Calculated properties

orthorhombic copper zinc germanium sulfide
functional: r2SCAN, for one domain at 0 K
size of the longitudinal piezoelectric coefficient d along c: 1.4 pC/N

orthorhombic copper cadmium germanium sulfide
functional: r2SCAN, for one domain at 0 K
size of the longitudinal piezoelectric coefficient d along c: 3.4 pC/N

cubic cadmium sulfide (F-43m)
functional: r2SCAN, for one domain at 0 K
size of the longitudinal piezoelectric coefficient d along c: 0.0 pC/N

ZnCd<sub>4</sub>S<sub>5</sub> (R3m)
functional: r2SCAN, for one domain at 0 K
size of the longitudinal piezoelectric coefficient d along c: 5.1 pC/N

Li<sub>4</sub>Mn<sub>3</sub>FeB<sub>4</sub>O<sub>12</sub> (P1)
functional: r2SCAN+U, for one domain at 0 K
size of the longitudinal piezoelectric coefficient d along c: 5.8 pC/N

ZnMgS<sub>2</sub> (P-4m2)
functional: r2SCAN+rVV10, for one domain at 0 K
size of the longitudinal piezoelectric coefficient d along c: 0.0 pC/N